First-principles data

CdMgCl2 (C2/m) by PBEsol (remark: doubtful: it relaxed to a cell whose proportions differ from the given one's by over 8%) => atomic volume 26 Å³/atom